Calculated properties

* a free-standing (101) film of 6 cation layers cut from anatase (I41/amd) TiO2, 2×1 cell, bare, doped with 2 Y for Ti and 1 O vacancy per 39 Å² cell, dopants in the outermost cation layer: LDA on r2SCAN+rVV10 geometries (remark: the same calculation in r2SCAN+rVV10 missed its lab check) segregation energy relative to the middle of the film (negative = favorable) -0.405 eV per Y
* single Mn atom adsorbed on the Ni(111) surface at a biaxial tensile strain of 1.5%: r2SCAN+rVV10 (remark: this method missed its lab check on metal adatoms) adsorption energy relative to the free atom (negative = bound) -3.428 eV
* Mo(CO)6 on unpassivated, bare Cu(100), coverage 0.99 per nm², intact: r2SCAN+rVV10 (remark: at best metastable, as a reacted form is lower in r2SCAN+rVV10) net charge of the adsorbed species by Bader partitioning -1.04 e, adsorbate-induced work function change 0.04 eV
* Si(110) with a monolayer of H (one on each outermost Si atom), etch step (*Si)(*SiH)2Si• + CH3Cl(g) → (*Si)(*SiH)2SiCl + CH3(g) (the dangling bond taking Cl from CH3Cl), 1.25 nm² cell: transition-state theory on rev-vdW-DF2//r2SCAN+rVV10 (remark: r2SCAN+rVV10 missed its lab check on barriers; semilocal DFT tends to lower or remove radicals' barriers) common logarithm of the rate in s⁻¹ per empty site for crossing the barrier from the gas at 1 Torr and 25 °C 3.0, common logarithm of the rate in s⁻¹ per empty site for crossing the barrier from the gas at 1 Torr and 250 °C 3.1, common logarithm of the rate in s⁻¹ per empty site for crossing the barrier from the gas at 1 Torr and 600 °C 3.4, common logarithm of the rate coefficient in s⁻¹ for crossing the barrier from the adsorbed state at 25 °C 9.5, common logarithm of the rate coefficient in s⁻¹ for crossing the barrier from the adsorbed state at 250 °C 10.7
* reaction Al(C2H5)2(EtCp)* → Al(C2H5)(EtCp)* + C2H5* on Al-terminated RuAl(100): RPBE//rev-vdW-DF2 (remark: an adsorbate's ring lies on the surface, and has nearly left its metal) activation barrier relative to the adsorbed reactant 0.44 eV
* beta-gallium oxide in C2/m, pair made of a N-on-O substitution and a vacant O site (N_O–Va_O), on the O site with 4 Ga neighbours at a mean 2.01 Å and the O site with 4 Ga neighbours at a mean 2.01 Å, net spin 1 μB at charge +2 and 0 μB at charge +1, in a metastable form at charge +2: hybrid DFT (HSE06) (+2/+1) defect level above the top of the valence band 1.03 eV, (+2/+1) defect level below the bottom of the conduction band 3.18 eV
* GaF3(01-12) surface at a six-coordinate site, reaction Ga* + 3 F* + 2 Sn(acac)2(g) → Ga vacancy + GaF(acac)2(g) + 2 SnF(acac)(g) at a top Ga atom (originally bonded to 6 F), 2.01 nm² cell: rev-vdW-DF2//r2SCAN+rVV10 (remark: r2SCAN+rVV10 missed its lab check on which materials etch) total reaction energy per atom removed 2.26 eV
* Ge(100)-2×1 saturated with one OH and one H per dimer (OH groups aligned on one side of the row), gain peak (mostly the antisymmetric C-H stretch of CH3 bonded to N; the higher in wavenumber of 2 such) in the infrared difference spectrum (after less before, reacting groups only, field normal to the surface, 20 cm-1 line width) of the step O-H* + Hf(NMe2)4 → O-Hf(NMe2)3* + HNMe2, 1.3 nm² cell: r2SCAN+rVV10 (remark: the product may have lower forms) harmonic normal-mode frequency 3015 cm⁻¹
* (La, Sc) co-substituted perovskite BaTiO3 (4 La on Ba sites and 4 Sc on Ti sites per 8 formula units), one quasi-random cell, stress-free, space group Cc: DFT (PBEsol) (remark: not checked against measurements) lowest optical phonon frequency at q = 0 (40-atom cell, no non-analytic correction) 52 cm⁻¹, highest Γ-point optical phonon frequency (40-atom cell, without LO-TO splitting) 756 cm⁻¹
* interstitial H in amorphous In-Sn-Zn-O with an In:Sn:Zn atomic ratio of 4:1:1, 150-atom sample no. 2: HISS (remark: a learned potential made the glass; the activation energy is too high, to judge by measurements on In-Ga-Zn oxides) long-range migration barrier from the lowest-energy site, charge state +1 1.23 eV
* amorphous Ga-Zn-O with Ga:Zn = 1:1, O atom (bonded to 2 Ga and 2 Zn; 3.14 Å from the defect) at interstitial H (charge -1; as H on metal; nearest metals Zn at 1.7 Å, Zn at 1.7 Å, Ga at 2.6 Å, Ga at 3.0 Å and Zn at 3.4 Å): HSE06 on r2SCAN geometries (remark: such values missed their lab check; a learned potential made the glass; the structure isn't a minimum in HSE06; usually not the lowest form at this charge) ¹⁷O quadrupolar coupling constant C_Q -3.69 MHz
* polar orthorhombic (Pca21) HfO2 with Al on 6.25% of the cation sites and Ta on 6.25% of the cation sites, clamped to the polar phase's (001) plane at +2% biaxial strain, in its own lowest orientation, one quasi-random Hf28Al2Ta2O64 cell: r2SCAN+rVV10 (remark: not checked against measurements) energy difference with respect to the film in the monoclinic phase 59.6 meV per formula unit